Simulation summary

formula & symmetry & system & theory & result \\
\hline
NH4AsO2 & P21/c & (10-1) surface, ending in HAs over HO2 & r2SCAN+rVV10 & perpendicular relaxation of the outermost arsenic atoms away from the slab's central plane 0.01 Å; perpendicular relaxation of the outermost hydrogen atoms away from the slab's central plane -0.03 Å \\
Ni$_{3}$Dy$_{2}$B$_{6}$(221) & Cmmm & terminated by 2 B, with B beneath & r²SCAN & perpendicular relaxation of the outermost boron atoms away from the slab's central plane -0.17 Å \\
Cr$_{2}$Hf$_{2}$C$_{3}$(31-1) & C2/m & Cr-terminated, with Hf$_{2}$C$_{3}$ beneath & r²SCAN & perpendicular relaxation of the outermost chromium atoms away from the slab's central plane -0.29 Å \\
hcp scandium(0001) & - & Sc-terminated, with Sc beneath & r²SCAN & perpendicular relaxation of the outermost scandium atoms away from the slab's central plane -0.05 Å \\
Ta$_{5}$Ba$_{3}$O$_{15}$(110) & P4/mbm & terminated by half a plane of Ba, with O beneath & r²SCAN & perpendicular relaxation of the outermost barium atoms away from the slab's central plane 0.04 Å \\
silver(I) tellurite(011) & P2$_{1}$/c & O-terminated, with Te beneath & r²SCAN & perpendicular relaxation of the outermost oxygen atoms away from the slab's central plane -2.05 Å \\
Cu$_{4}$SrAs$_{2}$(10-14) & R-3m & Cu-terminated, with Cu and SrAs$_{2}$ beneath & r²SCAN & perpendicular relaxation of the outermost copper atoms away from the slab's central plane -0.47 Å \\
lacunar spinel Nb$_{4}$GaS$_{8}$(100) & - & terminated by 4 S, with 2 Nb beneath & r²SCAN & perpendicular relaxation of the outermost sulfur atoms away from the slab's central plane 0.05 Å \\
HfScN$_{2}$(110) & P4/mmm & HfScN2-terminated, with HfScN2 beneath & r²SCAN & perpendicular relaxation of the outermost scandium atoms away from the slab's central plane -0.06 Å; perpendicular relaxation of the outermost hafnium atoms away from the slab's central plane -0.12 Å; perpendicular relaxation of the outermost nitrogen atoms away from the slab's central plane 0.01 Å \\
AuAg$_{5}$Y$_{6}$(100) & Cmmm & AuAg5Y6-terminated, with AuAg5Y6 beneath & r²SCAN & perpendicular relaxation of the outermost yttrium atoms away from the slab's central plane 0.01 Å; perpendicular relaxation of the outermost gold atoms away from the slab's central plane -0.33 Å \\
Sn$_{3}$Te$_{4}$(10-11) & R-3m & Te-terminated, with Sn and Te beneath & r2SCAN+rVV10 & perpendicular relaxation of the outermost tellurium atoms away from the slab's central plane -0.04 Å \\
chromium(IV) fluoride(310) & C2/c & F-terminated, with F and 2 F beneath & r2SCAN+U+rVV10 & perpendicular relaxation of the outermost fluorine atoms away from the slab's central plane 0.35 Å \\
Tm2Au2In & P4/mbm & (110) surface, ending in half a plane of In over Tm & r²SCAN & perpendicular relaxation of the outermost indium atoms away from the slab's central plane -0.14 Å \\
Ca$_{2}$BaTe$_{3}$(10-11) & P-3m1 & terminated by half a plane of Ba, with Te beneath & r2SCAN+rVV10 & perpendicular relaxation of the outermost barium atoms away from the slab's central plane 0.16 Å \\
Sn$_{2}$Cu$_{2}$Gd(100) & P4/nmm & Sn2Cu2Gd-terminated, with Sn2Cu2Gd beneath & r²SCAN & perpendicular relaxation of the outermost gadolinium atoms away from the slab's central plane -0.29 Å; perpendicular relaxation of the outermost copper atoms away from the slab's central plane -0.11 Å; perpendicular relaxation of the outermost tin atoms away from the slab's central plane 0.25 Å \\
palmierite-type Ba3Nb2O8 & R-3m & (10-11) surface, ending in half a plane of Ba over Ba and O & r²SCAN & perpendicular relaxation of the outermost barium atoms away from the slab's central plane -0.58 Å \\
beta-potassium tetrafluoroargentate(II) & - & (010) surface, F-terminated, with K beneath & r²SCAN & perpendicular relaxation of the outermost fluorine atoms away from the slab's central plane -0.04 Å \\
CrSb(PO4)2 & P21/m & (001) surface, ending in O over P & r2SCAN+U & perpendicular relaxation of the outermost oxygen atoms away from the slab's central plane 0.01 Å \\
YAsP$_{4}$(10-1) & P2$_{1}$/m & terminated by As (out of YAs), with Y (out of YAs) and 2 P beneath & r²SCAN & perpendicular relaxation of the outermost arsenic atoms away from the slab's central plane 0.31 Å \\
Sn$_{2}$MgO$_{3}$(101) & Pnma & Sn-terminated, with O beneath & r²SCAN & perpendicular relaxation of the outermost tin atoms away from the slab's central plane 0.08 Å \\
SbTeSe(100) & C2/m & Te-terminated, with Se beneath & r2SCAN+rVV10 & perpendicular relaxation of the outermost tellurium atoms away from the slab's central plane -0.46 Å \\
lithium chromium diphosphate(001) & P2$_{1}$ & O-terminated, with PO and O beneath & r2SCAN+U & perpendicular relaxation of the outermost oxygen atoms away from the slab's central plane -0.02 Å \\
ordered Ba$_{0.5}$Sr$_{0.5}$Fe$_{2}$O$_{4}$(0001) & P-31m & terminated by half a plane of BaO$_{2}$, with 2 Fe beneath & r2SCAN+U & perpendicular relaxation of the outermost barium atoms away from the slab's central plane -0.14 Å \\
Zn$_{2}$V$_{3}$(101) & I4/mmm & Zn-terminated, with V beneath & r²SCAN & perpendicular relaxation of the outermost zinc atoms away from the slab's central plane -0.05 Å \\